| compound | space group | system | method | remark | result |
|---|---|---|---|---|---|
| LiSnP | P63mc | - | LDA | - | density of states within about 0.2 eV of the Fermi level 0.291 states/eV per atom |
| rock-salt InAs | Fm-3m, #225 | biaxially strained by -1% in the (001) plane | r2SCAN | - | density of states within about 0.2 eV of the Fermi level 0.530 states/eV per atom; mean Fermi velocity 8.004 10⁵ m/s; energy relative to the unstrained cell 2.576 meV/atom; mean in-plane stress, positive in tension -1.892 GPa |
| TaRhNi4 | F-43m, #216 | biaxially strained by -0.75% in the (001) plane | r2SCAN | - | density of states within about 0.2 eV of the Fermi level 1.018 states/eV per atom; energy relative to the unstrained cell 1.877 meV/atom; mean in-plane stress, positive in tension -3.464 GPa |
| Ba3MgO | Pm-3m | +1% biaxial strain in the (001) plane | HSE06 | - | density of states within about 0.2 eV of the Fermi level 0.774 states/eV per atom; energy relative to the unstrained cell 0.077 meV/atom; mean in-plane stress, positive in tension 0.076 GPa |
| WPtCu | P4/nmm, #129 | - | optB88-vdW+SOC | - | density of states within about 0.2 eV of the Fermi level 0.470 states/eV per atom |
| La2TiNbGe2 | P-4m2, #115 | - | AM05 | - | density of states within about 0.2 eV of the Fermi level 1.050 states/eV per atom |
| Lu2ZrRh | P4/mmm, #123 | - | LDA | - | density of states within about 0.2 eV of the Fermi level 1.065 states/eV per atom; mean Fermi velocity 2.801 10⁵ m/s |
| Zn3Ga | R-3m | - | PBEsol | - | density of states within about 0.2 eV of the Fermi level 0.268 states/eV per atom; mean Fermi velocity 11.64 10⁵ m/s; Drude plasma energy (mean over directions) 10.50 eV; Drude plasma energy (in the basal plane) 11.19 eV; Drude plasma energy (along c) 8.943 eV; resistivity times mean free path, ρλ (mean over directions) 6.777 10⁻¹⁶ Ω m² |
| CaCuP | P6_3/mmc, #194 | - | PBEsol | doubtful: the average over energy may be far from the value at the Fermi level itself, and can even change the other way | density of states within about 0.2 eV of the Fermi level 0.157 states/eV per atom |
| ZrRuAuZn | I-4m2 | - | TM | - | density of states within about 0.2 eV of the Fermi level 0.393 states/eV per atom; mean Fermi velocity 5.637 10⁵ m/s |
| ZrWS2Te2 | P3m1 | - | rVV10 | - | density of states within about 0.2 eV of the Fermi level 0.446 states/eV per atom |
| MoSbBi | I4/mmm, #139 | biaxially strained by +1.5% in the (001) plane | N12 | doubtful | density of states within about 0.2 eV of the Fermi level 0.583 states/eV per atom |
| 1T-VS2 | - | +2.4% strain along [11-20], no Poisson relaxation | r2SCAN+D3(BJ) | - | density of states within about 0.2 eV of the Fermi level 0.331 states/eV per atom; mean Fermi velocity 1.371 10⁵ m/s; spin polarisation near the Fermi level 89.54 %; largest spin moment on one atom 1.132 μB; energy relative to the unstrained cell 4.264 meV/atom; uniaxial stress, positive in tension 3.164 GPa |
| Ta4Au | Fmmm, #69 | under biaxial strain of -3% in the (010) plane, other dimensions fixed | v2-sregTM | - | density of states within about 0.2 eV of the Fermi level 0.836 states/eV per atom |
| PbSc2RuO6 | R3, #146 | - | PBEsol+SOC | - | density of states within about 0.2 eV of the Fermi level 0.471 states/eV per atom; largest spin moment on one atom 1.353 μB; largest orbital moment on one atom, in size 0.098 μB |
| Fe3Cu | P6_3/mmc, #194 | - | HSE06 | - | density of states within about 0.2 eV of the Fermi level 0.401 states/eV per atom; spin polarisation near the Fermi level -40.01 %; largest spin moment on one atom 3.191 μB |